With rev-vdW-DF2, we obtain for the step in which adsorbed MoOCl3 and adsorbed Al react to give adsorbed MoOCl2 and adsorbed AlCl on Mo(110) (remark: the saddle is mainly another motion than the bond's breaking; further bonds break past the saddle) a TS Mo···Cl distance (bond cleavage) of 2.56 angstrom, a length of the forming Cl-Al bond in the transition state of 3.08 angstrom, a magnitude of the imaginary vibrational wavenumber at the saddle point, slab kept rigid of 83 cm⁻¹, a q_ads(TS), net Bader charge of -1.66 e and a ZPE(TS) − ZPE(reactant state) of -0.02 eV. With rev-vdW-DF2, we obtain for the reaction MoOCl4* + Si* → MoOCl3* + SiCl* on Mo/Si-terminated tetragonal MoSi2(110) (remark: the barrier may be too low, as DFT didn't follow the whole path) a TS Mo···Cl distance (bond cleavage) of 3.35 angstrom, a length of the forming Cl-Si bond in the transition state of 2.70 angstrom, a magnitude of the imaginary vibrational wavenumber at the saddle point, slab kept rigid of 101 cm⁻¹, a q_ads(TS), net Bader charge of -1.96 e and a ZPE(TS) − ZPE(reactant state) of 0.00 eV. Calculations on Cl loss from adsorbed MoOCl2 to give MoOCl* and Cl* on β-Mo2N(001) with Mo/N termination with rev-vdW-DF2 yield a TS Mo···Cl distance (bond cleavage) of 3.16 angstrom, a magnitude of the imaginary vibrational wavenumber at the saddle point, slab kept rigid of 50 cm⁻¹, a q_ads(TS), net Bader charge of -1.21 e and a ZPE(TS) − ZPE(reactant state) of -0.01 eV.